Calculated properties

VTe2, 2D slab
functional: PET-OMat-S (machine-learned potential)
mean 2D Young's modulus: 51.67 N/m

ordered Cd0.5Zn0.5F2, 2D slab
functional: PBE
mean 2D Young's modulus: 40.92 N/m

LiSbBr4, 2D slab
functional: PBEsol
mean 2D Young's modulus: 19.21 N/m

MoS2, 2D slab
functional: WC
mean 2D Young's modulus: 132.3 N/m